Calculations on K3Cu3P2 (space group #166) with r2SCAN+rVV10 yield a ρ of 3.40 g/cm3, an energy relative to the most stable decomposition products of -40 meV atom⁻¹ and a cohesive energy (E_coh) of 3.18 eV atom⁻¹.
With DFT-r2SCAN, we obtain for GaAl4GeSb4 (space group I-4) a ρ of 4.36 g/cm3, an energy relative to the most stable decomposition products of 59 meV atom⁻¹, a cohesive energy (E_coh) of 3.28 eV atom⁻¹ and an electronic density of states at the Fermi level N(EF) of 0.31 per eV per atom.
Calculations on YMgSn (space group I4/mmm) with DFT-r2SCAN yield a ρ of 5.01 g/cm3, an energy relative to the most stable decomposition products of -65 meV atom⁻¹ and an electronic density of states at the Fermi level N(EF) of 0.33 per eV per atom.
Measurements on PbO (P4/nmm) find a density of 9.14 g/cm³ (litharge, tetragonal, specific gravity) and a cohesive energy of 3.4214 eV per atom (red, 0 K). Calculations on α-PbO with r2SCAN+rVV10 yield a ρ of 9.34 g/cm3, an energy relative to the most stable decomposition products of -197 meV atom⁻¹ and a cohesive energy (E_coh) of 4.25 eV atom⁻¹.
With DFT-r2SCAN, we obtain for ScRhPd2H2 (space group #5) (spin polarization neglected) a ρ of 9.02 g/cm3, a cohesive energy (E_coh) of 4.28 eV atom⁻¹ and an electronic density of states at the Fermi level N(EF) of 0.186 per eV per atom.
Calculations on SnWO4 (space group #9) with DFT-r2SCAN yield a ρ of 6.27 g/cm3 and a cohesive energy (E_coh) of 5.76 eV atom⁻¹.
With DFT-PBEsol, we obtain for HfRhGe (space group #189) a ρ of 12.22 g/cm3 and an electronic density of states at the Fermi level N(EF) of 0.69 per eV per atom.
With DFT-r2SCAN, we obtain for K3AgCl4 (space group #160) a ρ of 2.50 g/cm3, an energy relative to the most stable decomposition products of 34 meV atom⁻¹ and a cohesive energy (E_coh) of 3.13 eV atom⁻¹.
With rev-vdW-DF2, we obtain for Cs11Hg4Te4F11 (space group R3m) a ρ of 5.53 g/cm3, an energy relative to the most stable decomposition products of 39 meV atom⁻¹ and an electronic density of states at the Fermi level N(EF) of 0.00 per eV per atom.
Calculations on KLi2Cu3As2 (space group #166) with r2SCAN+rVV10 yield a ρ of 4.28 g/cm3, an energy relative to the most stable decomposition products of 47 meV atom⁻¹ and a cohesive energy (E_coh) of 3.24 eV atom⁻¹.
Experiment gives UN (Fm-3m) a cohesive energy of 1286 kJ/mol (heats of formation). Experiment gives UN (cubic, Fm-3m) a density of 14.32 g/cm³. With DFT-r2SCAN, we obtain for UN (space group R-3m) a ρ of 14.14 g/cm3, an energy relative to the most stable decomposition products of -113 meV atom⁻¹, a cohesive energy (E_coh) of 6.64 eV atom⁻¹ and an electronic density of states at the Fermi level N(EF) of 0.60 per eV per atom.
With DFT-r2SCAN, we obtain for PtCdSb (space group #216) a ρ of 10.78 g/cm3, an energy relative to the most stable decomposition products of 36 meV atom⁻¹, a cohesive energy (E_coh) of 3.51 eV atom⁻¹ and an electronic density of states at the Fermi level N(EF) of 0.35 per eV per atom.
Calculations on NaAlF4 (space group #12) with DFT-r2SCAN yield a ρ of 2.53 g/cm3 and a cohesive energy (E_coh) of 4.94 eV atom⁻¹.
Calculations on Cs2NbO2N (space group Pnma) with r2SCAN+rVV10 yield a ρ of 4.67 g/cm3, an energy relative to the most stable decomposition products of 3 meV atom⁻¹ and a cohesive energy (E_coh) of 5.10 eV atom⁻¹.
With r2SCAN+rVV10, we obtain for Ba2N (space group #166) a ρ of 4.61 g/cm3, a cohesive energy (E_coh) of 3.72 eV atom⁻¹ and an electronic density of states at the Fermi level N(EF) of 0.62 per eV per atom.
In the lab, Cu6GeWS8 (catamarcaite, hexagonal, P63mc) shows a density of 4.892 g/cm³ (calculated from X-ray cell). Calculations on Cu6GeWS8 (space group #216) with DFT-r2SCAN yield a ρ of 4.91 g/cm3, an energy relative to the most stable decomposition products of -12 meV atom⁻¹ and a cohesive energy (E_coh) of 4.16 eV atom⁻¹.
Calculations on ordered Rb0.5K0.5CuH2 (space group #44) with DFT-r2SCAN yield a ρ of 3.21 g/cm3, an energy relative to the most stable decomposition products of 3 meV atom⁻¹ and a cohesive energy (E_coh) of 2.54 eV atom⁻¹.
With r2SCAN+rVV10, we obtain for Na2SiAs2 (space group #72) a ρ of 3.17 g/cm3, an energy relative to the most stable decomposition products of -21 meV atom⁻¹ and a cohesive energy (E_coh) of 3.11 eV atom⁻¹.
Calculations on LiBeGe (space group #216) with DFT-PBE yield a ρ of 3.51 g/cm3, an energy relative to the most stable decomposition products of 162 meV atom⁻¹, a cohesive energy (E_coh) of 3.05 eV atom⁻¹ and an electronic density of states at the Fermi level N(EF) of 0.34 per eV per atom.
Calculations on YCuC (space group #194) with DFT-r2SCAN yield a ρ of 6.57 g/cm3, an energy relative to the most stable decomposition products of 300 meV atom⁻¹, a cohesive energy (E_coh) of 5.27 eV atom⁻¹ and an electronic density of states at the Fermi level N(EF) of 0.26 per eV per atom.
Experiment gives TeO2 (paratellurite, P41212) a density of 5.99 g/cm³ (298 K). With r2SCAN+D4, we obtain for TeO2 (space group #113) a ρ of 5.17 g/cm3 and an energy relative to the most stable decomposition products of 19 meV atom⁻¹.
With r2SCAN+rVV10, we obtain for Ag2ZnCl6 (space group P1) a ρ of 3.94 g/cm3, an energy relative to the most stable decomposition products of 33 meV atom⁻¹ and a cohesive energy (E_coh) of 2.59 eV atom⁻¹.
Calculations on Ba2PbWO6 (space group #148) with DFT-r2SCAN yield a ρ of 7.83 g/cm3, an energy relative to the most stable decomposition products of 63 meV atom⁻¹ and a cohesive energy (E_coh) of 5.74 eV atom⁻¹.
In experiments on KAuBr4 (P21/c), the density is 4.84 g/cm³ (pycnometry). With r2SCAN+rVV10, we obtain for KAuBr4 (space group #140) a ρ of 4.74 g/cm3, an energy relative to the most stable decomposition products of 43 meV atom⁻¹ and a cohesive energy (E_coh) of 2.57 eV atom⁻¹.
With DFT-r2SCAN, we obtain for Li2HgO2 (space group #139) a ρ of 5.86 g/cm3, an energy relative to the most stable decomposition products of -128 meV atom⁻¹ and a cohesive energy (E_coh) of 3.34 eV atom⁻¹.
With DFT-r2SCAN, we obtain for Zr2Fe3Ni (space group R-3m) a ρ of 7.80 g/cm3, an energy relative to the most stable decomposition products of 50 meV atom⁻¹, a cohesive energy (E_coh) of 5.22 eV atom⁻¹ and an electronic density of states at the Fermi level N(EF) of 0.65 per eV per atom.
With DFT-r2SCAN, we obtain for BaPb2P2 (space group #166) a ρ of 6.50 g/cm3, a cohesive energy (E_coh) of 3.43 eV atom⁻¹ and an electronic density of states at the Fermi level N(EF) of 0.02 per eV per atom.
Measurements on Bi2Te3 (R-3m) find a density of 7.73 g/cm³ (298 K) and a cohesive energy of 2.34 eV per atom (heats of formation). With r2SCAN+rVV10, we obtain for Bi2Te3 (space group #71) a ρ of 7.42 g/cm3 and a cohesive energy (E_coh) of 2.69 eV atom⁻¹.
With r2SCAN+rVV10, we obtain for Ra2SrBr6 (space group #139) a ρ of 4.97 g/cm3, an energy relative to the most stable decomposition products of 39 meV atom⁻¹ and a cohesive energy (E_coh) of 4.02 eV atom⁻¹.
Calculations on YbMg4Cu (space group #189) with DFT-r2SCAN yield a ρ of 4.18 g/cm3, an energy relative to the most stable decomposition products of 25 meV atom⁻¹, a cohesive energy (E_coh) of 2.21 eV atom⁻¹ and an electronic density of states at the Fermi level N(EF) of 0.68 per eV per atom.
With r2SCAN+U, we obtain for CaCu3Ti4O12 (space group Im-3) a ρ of 5.04 g/cm3 and an energy relative to the most stable decomposition products of 11 meV atom⁻¹.
Calculations on CsTi2NTe2 (space group P4/mmm) with r2SCAN+rVV10 yield a ρ of 5.54 g/cm3, a cohesive energy (E_coh) of 4.69 eV atom⁻¹ and an electronic density of states at the Fermi level N(EF) of 0.08 per eV per atom.